Simulation summary

Compound  Symmetry  System  Method  Remark  Result
GeTe  R3m  polar rhombohedral structure, in tension along [0001], other stresses relaxed  r²SCAN  -  Cauchy stress at 1% tensile strain 0.24 GPa; Cauchy stress at 2.5% tensile strain 0.52 GPa; Cauchy stress at 5% tensile strain 0.88 GPa; Cauchy stress at 6.2% tensile strain 1.01 GPa; Cauchy stress at 6.9% tensile strain 1.05 GPa; Cauchy stress at 7.5% tensile strain 1.07 GPa
ionizing electron–ZrO(OH) collision producing ZrO + OH⁺ + 2e in the gas phase  -  -  CCSD(T)//ωB97X-D3(BJ)  not checked against measurements; a ground state's spin is unsure  thermodynamic threshold energy at 0 K 18.04 eV
a Si dangling bond (backed by three N) with added H near the interface of SiO2 on Si3N4  -  2.0 Å into the amorphous Si3N4 from interface 1  r²SCAN  one site in one model; shallow levels aren't counted; a lower structure may be missing  charge state stable throughout the band gap of amorphous Si$_3$N$_4$ 0.00 e
Nb substitution at W paired with a neighbouring H adatom, free-standing 2D 2H-WS$_2$  -  -  rev-vdW-DF2  -  stable charge state at midgap Fermi level 0.00 e
adsorbed Ta(HF)NF$_4$ species on the N-terminated (10$\bar{1}$1) facet of ε-phase TaN  -  -  rev-vdW-DF2  some starts fell apart, so it may be short-lived  q$_{ads}$ (Bader) -1.30 e; ΔΦ (after minus before adsorption) at one adsorbate per 1.12 nm² 0.25 eV; highest harmonic vibrational frequency of the adsorbate 3762 cm-1
P21/c ZrO$_2$ with 12.5% of the cations replaced by In, charge-balanced by O vacancies at 3.12% site concentration  -  stress-free, one quasi-random Zr28In4O62 cell  PBEsol  not checked against measurements  average high-frequency dielectric constant ε$_∞$ 5.15
Li$_2$AuIn  F$\bar{4}$3m  (001) top surface, current in that plane and perpendicular to [110], single crystal with fully diffuse surfaces  r2SCAN + a Boltzmann size-effect model  not checked against measurements; its bulk resistivity comes from a calculation that missed its lab check  thin-film resistivity at 295 K and 5 nm thickness 19.0 μΩ-cm; thin-film resistivity at 295 K and 10 nm thickness 14.1 μΩ-cm; thin-film resistivity at 295 K and 20 nm thickness 11.4 μΩ-cm
InGaZnO$_4$ in a low-density amorphous state at 5.24 g/cm³  -  O atom (bonded to 2 In and 1 Ga; 2.80 Å from the defect) at interstitial H (charge +1; as a hydroxyl; nearest metals Zn at 2.4 Å, In at 2.6 Å, Zn at 2.6 Å, Zn at 2.8 Å and In at 2.9 Å)  HSE06 on r2SCAN geometries  such values missed their lab check; a learned potential made the glass  NQCC C_Q for ¹⁷O 5.83 MHz
MoZn7  Fm-3m  r2SCAN structure  r2SCAN with spin–orbit coupling  -  resistivity–mean free path product, constant-λ approximation 16.5 ×10⁻¹⁶ Ω m²
MoO$_2$Cl$_2$(a) → MoOCl$_2$(a) + O(a) on the Mo(110) surface with a preadsorbed chlorine density of 5.3 atoms/nm²  -  1.12 nm² cell  rev-vdW-DF2  this method missed its lab check on clean surfaces' barriers; the layer rearranges into a higher form than its reference, and a lower one may exist; an adsorbed state may be short-lived; it may split as it lands  transition-state energy relative to the adsorbed reactant 0.23 eV
polar o-phase (Pca21) ZrO$_2$ containing uncompensated O vacancies at a site concentration of 3.12%  -  stress-free, Zr32O62 cell, single domain, axis 1 the long one and 3 along the polarization as counted from fluorite  HSE06  not checked against measurements  33 component of the piezoelectric strain tensor d -3.0 pm/V; 31 component of the piezoelectric strain tensor d -3.3 pm/V; 32 component of the piezoelectric strain tensor d -2.4 pm/V; 15 component of the piezoelectric strain tensor d -3.4 pm/V; 24 component of the piezoelectric strain tensor d 7.2 pm/V; effective thin-film piezoelectric constant d33,f, clamped in plane, along c -4.70 pm/V
HCO* → CO* + H* on the Si-terminated (10$\bar{1}$1) surface of hexagonal MoSi$_2$  -  -  harmonic transition-state theory on RPBE//rev-vdW-DF2  the saddle has no imaginary mode on a rigid slab; a much lower path may exist; the saddle is mainly another motion than the bond's breaking  log10 k$_{fwd}$ (s⁻¹) at 200 °C 4.4; log10 k$_{fwd}$ (s⁻¹) at 300 °C 6.1; log10 k$_{fwd}$ (s⁻¹) at 400 °C 7.2; log10(k$_{rev}$/s⁻¹) at 300 °C, per site at unit coverages 0.9
the reaction BHOC(CF3)(CHC(CF3)(O))* → hfac* + BH* on Ru(0001)  -  hfac: hexafluoroacetylacetonate  rev-vdW-DF2  not checked against measurements  energy of reaction with all species adsorbed separately 0.56 eV
the gas-phase dissociative ionization e⁻ + SiHFI2 → SiFI2⁺ + H + 2 e⁻  -  -  ωB97M-V//ωB97X-D3(BJ)  not checked against measurements  thermodynamic threshold energy at 0 K 11.26 eV
ZrO$_2$ (polar orthorhombic Pca2₁) doped with Y on 6.25% of the cation sublattice and charge-balanced by vacancies on 1.56% of O sites  -  stress-free, one quasi-random Zr30Y2O63 cell, uniform polarization reversal through the tetragonal structure  r²SCAN  the same calculation in r2SCAN+rVV10 missed its lab check; real films switch at far lower fields  intrinsic coercive field from max. dE/dP along the path, forward switching 7.7 MV/cm; intrinsic coercive field from the maximum slope of the switching path, backward 5.7 MV/cm
fluorine–bismuth neutral-atom pair in isolation  -  lowest electronic state found, spin-unrestricted  scalar-relativistic r2SCAN  -  2M_S at R = 0.7 Å 0.00; 2M_S at R = 0.8 Å 0.00; 2M_S at R = 0.9 Å 2; 2M_S at R = 1 Å 2; 2M_S at R = 1.1 Å 2; 2M_S at R = 1.2 Å 2
water-induced Si–O bond scission in aqueous Si(OSiH$_3$)$_3$-OSiH$_3$ (a molecular model of SiO$_2$)  -  3 further explicit waters, in pure water, associative path  r2SCAN-D4/SMD//B3LYP-D4  this method missed its lab check; the change with temperature is unreliable  log10 k (Eyring, per bond, k in s⁻¹, 80 °C, pure water) -0.6; log10 k (Eyring, per bond, k in s⁻¹, 160 °C, pure water) -0.1
non-crystalline In–Ga–Zn oxide with [In]:[Ga]:[Zn] = 2:1:1  -  O atom (bonded to 2 Ga and 2 Zn; 3.71 Å from the defect) at interstitial H (charge -1; as H on metal; nearest metals Zn at 1.7 Å, Zn at 1.8 Å, In at 2.1 Å, In at 3.1 Å and In at 3.3 Å)  r²SCAN  not checked against measurements; a learned potential made the glass; usually not the lowest form at this charge; without the cell's charged background, about 0.2 eV higher per unit of positive charge; with the core hole its sign may differ  initial-state O 1s core-level binding energy shift relative to the O average in the defect-free film 0.47 eV; change in the atom's initial-state O 1s binding energy on introducing the defect 0.05 eV
non-crystalline In–Ga–Zn oxide with [In]:[Ga]:[Zn] = 4:1:1  -  In atom (bonded to 6 O at 2.12 to 2.26 Å), defect-free, quenched sample 3  HSE06 on r2SCAN geometries  such values missed their lab check, which had only other elements; a learned potential made the glass; the sign means little, as η is near 1  quadrupole coupling constant C_Q of ¹¹⁵In 121 MHz
CH3CH2CH2CH adsorbed on Rh(111)  -  -  r2SCAN+rVV10//rev-vdW-DF2  the same calculation in rev-vdW-DF2 missed its lab check; some starts fell apart, so it may be short-lived; the slab's lower magnetic state isn't used  E$_{form}$ using CH$_4$ gas and H$_2$ gas as references 2.33 eV
amorphous In-Ga-Zn oxide (In:Ga:Zn = 3:1:1)  -  In atom (bonded to 5 O; 3.94 Å from the defect) at interstitial H (charge +1; as a hydroxyl; nearest metals Ga at 2.5 Å, Zn at 2.6 Å, In at 2.7 Å, In at 2.9 Å and In at 3.1 Å)  LAK on r2SCAN geometries  such values missed their lab check, which had only other elements; a learned potential made the glass  quadrupole coupling constant C_Q of ¹¹⁵In 151 MHz
gas-phase dissociative ionization e⁻ + Zn(acac)2 → Zn(acac) + acac⁺ (rearranged) + 2 e⁻  -  acac: acetylacetonato  PBE0-D3(BJ)//ωB97X-D3(BJ)  not checked against measurements  thermodynamic threshold energy at 0 K 12.56 eV
solution-phase oxidation by HO$_2$⁻ of the Ge–Sn linkage in GeH$_2$(OH)–SnH$_3$ (a cluster mimicking GeSn, with water as solvent)  -  3 further explicit waters, etchant at 1 mol/L, one-step oxidation  B3LYP-D4/C-PCM  this method missed its lab check  Gibbs free energy rise ΔG (25 °C, between the two barrier-defining points of ωB97M-V) 59.7 kJ/mol
gas-phase dissociative ionization e⁻ + (SiMe2OMe)2O → CH3Si(O)(CH3)OCH3⁺ (rearranged) + SiMe2(OMe) + 2 e⁻  -  parent molecule: 1,3-dimethoxytetramethyldisiloxane  r2SCAN-D4//ωB97X-D3(BJ)  not checked against measurements  thermodynamic threshold energy at 0 K 11.89 eV
non-crystalline In–Ga–Zn oxide with [In]:[Ga]:[Zn] = 2:2:1  -  Zn atom (bonded to 5 O; 3.36 Å from the defect) at interstitial H (charge -1; as H on metal; nearest metals In at 1.7 Å, Ga at 2.5 Å, Ga at 2.6 Å, Ga at 3.3 Å and Ga at 3.3 Å)  r²SCAN  not checked against measurements; a learned potential made the glass; the structure isn't a minimum in HSE06; usually not the lowest form at this charge; without the cell's charged background, about 0.2 eV higher per unit of positive charge; with the core hole its sign may differ  initial-state Zn 1s core-level binding energy shift relative to the Zn average in the defect-free film 0.35 eV; change in the atom's initial-state Zn 1s binding energy on introducing the defect -0.10 eV
the gas-phase protolysis Al(C2H5)3 + N2H4 → Al(NH2NH)(C2H5)2 + C2H6  -  -  ωB97X-D3(BJ)  -  Δ$_r$S(298 K, 1 bar) -20.4 J/(mol K); reaction zero-point energy change ΔE$_{ZPE}$ 2.5 kJ/mol
a free-standing (201) film of 5 cation layers cut from antipolar orthorhombic (Pbca) ZrO2  -  indexed on a 10.1 × 5.3 × 5.1 Å cell, bare  one-shot HSE06 on r2SCAN+rVV10 orbitals and geometries  not checked against measurements; it may have no barrier to the lower form; only metastable  specific surface energy (mean of both faces) 1.4 J/m^2; E − E(bulk monoclinic P21/c) 733.7 meV per cation
amorphous SiO2 with 4.1 OH per nm²  -  reaction O-[C5H13O2Si]* + MoF6 → O-MoF5* + [C5H13O2Si]F at a full inhibitor layer of trimethoxy(propyl)silane (bound by Si(nPr)(OMe)3 + H* → SiC5H13O2* + CH4O; 2.8 per nm²), 1.45 nm² cell, gas at 10 Pa  transition-state theory on rev-vdW-DF2//r2SCAN+rVV10  not checked against measurements; an unconfirmed saddle; one patch of a glass that a learned potential made; the slab has a lower form; with estimated vibrations  Arrhenius E$_a$ of the reaction from the adsorbed state at 400 °C 1.51 eV; log10(k/s⁻¹) from the adsorbed state at 400 °C 1.0; log10 k$_r$ (reverse reaction, k$_r$ in s⁻¹) at 400 °C 4.2; log10 of the reaction probability at 400 °C -13.8
polar Pca2_1 Hf$_{0.5}$Zr$_{0.5}$O$_2$(001) slab between two RhAl(110) electrodes held at the same potential  -  8 cation planes thick, ordered alloy, CsCl-type RhAl strained to fit the film, abrupt single-domain model, polarization counted from cubic fluorite, polarized from bottom to top, with one O vacancy in the outermost layer at the top interface, one per 79 Å², neutral cell, planes counted from the interface that the polarization points away from  r2SCAN+rVV10  not checked against measurements  avg. cation Bader charge, cation plane no. 1 2.52 e; avg. cation Bader charge, cation plane no. 2 2.67 e; avg. cation Bader charge, cation plane no. 3 2.67 e; avg. cation Bader charge, cation plane no. 4 2.67 e; avg. cation Bader charge, cation plane no. 5 2.67 e; avg. cation Bader charge, cation plane no. 6 2.67 e
Cu2O(100) with 5.6 bridging OH per nm² (a model of copper's native oxide)  -  methoxo(methyl)bis(methylcyclopentadienyl)hafnium adsorbed, 1.43 nm² cell  transition-state theory on HSE06-D3(BJ)//r2SCAN+rVV10  not checked against measurements  Arrhenius activation energy of molecular desorption at 250 °C 1.23 eV; decadic logarithm of the molecular desorption rate constant in s⁻¹ at 150 °C 4.9; decadic logarithm of the molecular desorption rate constant in s⁻¹ at 250 °C 7.7; decadic logarithm of the molecular desorption rate constant in s⁻¹ at 350 °C 9.6; decadic logarithm of the molecular desorption rate constant in s⁻¹ at 450 °C 10.9
ordered In$_{0.125}$Al$_{0.875}$N  Cm  interstitial Ru, an ordered alloy  r2SCAN with HSE06 band edges  a lower state may be missing; less sure for a partly filled d or f shell; a charge may not be stable; the host's gap may be too narrow; not converged with the cell's size  transition level ε(-1/-2) measured from the VBM 4.46 eV; transition level ε(-1/-2) measured down from the CBM 0.08 eV
(Ca, Si)-codoped w-AlN with Ca on 12.5% and Si on 12.5% of cation sites  -  stress-free, one quasi-random Al36Ca6Si6N48 cell  r2SCAN+rVV10  the same calculation in HSE06 missed its lab check  theoretical band gap (counting any defect levels) 3.0 eV